AlGaAsSb(100) slab (Pmm2, No. 25), t_film = 18.8 Å
functional: LDA
ionization potential: 4.88 eV